We ran PBEsol+SOC on Zn4CoRu3La2 in P-4m2, no. 115 and found that its calculated energy band gap is 0.00 eV.
We ran DFT-HSE06 on Mo2Cr3C2 in C2/m (+1.2% uniaxial strain along [100]) (remark: doubtful: the average over energy may be far from the value at the Fermi level itself, and can even change the other way) and found that its density of states within about 0.2 eV of the Fermi energy is 0.422 states/eV per atom.
We ran PBEsol+DMFT on V2Fe3Co in P63/mmc and found that its highest long-lived on-site d-electron moment in the paramagnetic (PM) phase is 0.480 μB, its maximum short-time (τ = 0) d-shell moment is 1.945 μB and its mass enhancement factor is 1.562.
We ran DFT-r2SCAN on Cs2PdS2 in Cmc21 (-3.6% biaxial strain in the (100) plane, other dimensions held) (remark: doubtful: two programs disagree under PBEsol) and found that its E(ε) − E(0) is 20.88 meV per atom.
When TbNaCs2Cl6 in Fm-3m, no. 225 is calculated with PET-OMat-S (machine-learned potential), the K_0 is 18 GPa.
When InB3NP3 in Pm, no. 6 is calculated with DFT-r2SCAN, the R(589 nm) is 32.26 %, the refractive index n (λ = 193 nm) is 1.605 and the k (193 nm) is 2.056.
We ran SCAN+rVV10 on Ge2SnSSe5 in Cm, no. 8 (remark: doubtful) and found that its electron effective mass m* is 0.32 m₀.
When carbon dioxide (CO2) in R-3c, no. 167 (1 GPa) is calculated with rVV10, the electron effective mass m* is 0.71 m₀.
We ran HSE06+D3(BJ) on C5H6O2 in P21/c, no. 14 (4.5 GPa) and found that its calculated minimum vertical band gap is 3.808 eV.
When Pb2ScLiO6 in R3, no. 146 is calculated with DFT-HSE06, the calculated minimum vertical band gap is 2.348 eV.
We ran DFT-HSE06 on Cd2FeHgTe4 in Pmm2 (+2.25% uniaxial strain along [010]) and found that its lattice parameter a is 4.600 angstrom, its unit cell dimension b is 9.381 angstrom, its cell length c is 6.326 angstrom, its density is 6.033 g/cm^3, its average nearest-neighbour interatomic distance is 2.775 angstrom and its shortest Hg–neighbor distance in the first coordination shell is 2.838 angstrom.
When Nb2S5 in Pmma, no. 51 is calculated with DFT-r2SCAN, the density of states within about 0.4 eV of the Fermi energy is 0.460 states/eV per atom.
When COS in R3m is calculated with SevenNet-l3i5+D3(BJ) (machine-learned potential), the K_0 is 3 GPa.
We ran DFT-PBEsol on H4MnO2Cl2 in C2/m, no. 12 ([001] axis strained uniaxially by -1.5%) (remark: not the ground state) and found that its calculated energy band gap is 1.45 eV.
We ran MACE-MPA-0 (machine-learned potential) on HfZrPt2Pd4 in P4/mmm and found that its formation energy from the elements is -0.92 eV/atom.
When Ag2CaS2 in I41/amd, no. 141 (with the lattice vectors of SrAg2S2) is calculated with DFT-HSE06, the average nearest-neighbour interatomic distance is 2.519 angstrom and the average Ca-site bond length (6 nearest neighbors) is 3.043 angstrom.